Computed values

We ran PET-OMat-S (machine-learned potential) on MgLaZn2Ga (I-4m2) and found that its lowest zone-centre optic mode frequency (negative when imaginary) is 82.55 cm⁻¹.

We ran DFT (r2SCAN) on tetragonal Ni₂CuIn (P4/mmm) and found that its theoretical density is 9.514 g/cm^3, its mean nearest-neighbor separation is 2.603 angstrom, its a is 3.821 angstrom, its cell parameter along the c axis is 3.536 angstrom and its mean distance between the copper site and the 12 closest atoms is 2.636 angstrom.

We ran MEAM (force field) on 3C-SiC (F-43m) (+4.5% biaxial strain in the (111) plane, other dimensions held) and found that its strain energy Es is 65.65 meV atom⁻¹ and its average in-plane stress (tensile positive) is 20.56 GPa.

When Pd3Cu (I4/mmm) is calculated with PET-MAD-S 1.6 (machine-learned potential), the lowest zone-centre optic mode frequency (negative when imaginary) is 136.5 cm⁻¹.